Computed values

NbCr₂Pd₉ (P4/mmm), neutral palladium vacancy (VPd) (site 3 of 4), 48-atom cell
functional: PBEsol
mean density of states in a window of roughly ±0.4 eV centred on E_F: 0.828 states/eV per atom
spin polarization ratio near the Fermi energy: 57.81 %
cell spin magnetic moment: 23.99 μ_B
maximum local spin moment: 3.045 μ_B

aluminium (I4/mmm)
functional: HSE06
mean density of states in a window of roughly ±0.4 eV centred on E_F: 0.342 states/eV per atom

YAgAl4Ge2 (R-3m), Pb substituting for Ag, 1 in 4
functional: PBEsol
mean density of states in a window of roughly ±0.4 eV centred on E_F: 0.325 states/eV per atom

PdAu₂Cu₄Sn₅ (P3m1), nickel substitutional on copper (NiCu) (site 1 of 4), 1 in 12
functional: r2SCAN+rVV10
mean density of states in a window of roughly ±0.4 eV centred on E_F: 0.400 states/eV per atom

L12 TiRh₃
functional: r2SCAN-L
mean density of states in a window of roughly ±0.4 eV centred on E_F: 0.883 states/eV per atom

TaNb₅As₃P₃ (Imm2), neutral phosphorus on the arsenic site (PAs) (site 3 of 3), 48-atom cell
functional: PBEsol
mean density of states in a window of roughly ±0.4 eV centred on E_F: 0.263 states/eV per atom

Co₄PtNi₈ (C2/m)
functional: HSE12s
mean density of states in a window of roughly ±0.4 eV centred on E_F: 0.308 states/eV per atom
spin polarization ratio near the Fermi energy: -32.66 %

FeCoAs (P31m), manganese substitutional on cobalt (MnCo), 1 in 9
functional: r2SCAN
mean density of states in a window of roughly ±0.4 eV centred on E_F: 0.671 states/eV per atom
spin polarization ratio near the Fermi energy: -31.47 %
cell spin magnetic moment: 28.76 μ_B
maximum local spin moment: 3.057 μ_B

La2TiIr3Si4 (P-4m2), neutral H interstitial, 30-atom cell
functional: r2SCAN
mean density of states in a window of roughly ±0.4 eV centred on E_F: 0.580 states/eV per atom

Nb₄GaC₃ (P6₃/mmc)
functional: WC
mean density of states in a window of roughly ±0.4 eV centred on E_F: 0.303 states/eV per atom

La₆NSe₃S₂ (C2/m), neutral lanthanum vacancy (VLa) (site 1 of 2), 36-atom cell
functional: PBEsol
mean density of states in a window of roughly ±0.4 eV centred on E_F: 0.426 states/eV per atom

TiCr2 (Fd-3m), Co substituting for Cr, 6.25% Co
functional: LDA
mean density of states in a window of roughly ±0.4 eV centred on E_F: 0.806 states/eV per atom

Co₂HfGe₂ (Fmmm)
functional: HSE06
mean density of states in a window of roughly ±0.4 eV centred on E_F: 0.325 states/eV per atom

CaScSb (P4/nmm), neutral antimony vacancy (VSb), 24-atom cell
functional: r2SCAN+SOC
mean density of states in a window of roughly ±0.4 eV centred on E_F: 0.814 states/eV per atom

W₂Ru₅Co (Amm2), neutral interstitial oxygen (Oᵢ), 32-atom cell
functional: PBEsol
mean density of states in a window of roughly ±0.4 eV centred on E_F: 0.840 states/eV per atom

Zr₄AuSnC₂ (P6̄m2)
functional: AM05
mean density of states in a window of roughly ±0.4 eV centred on E_F: 0.530 states/eV per atom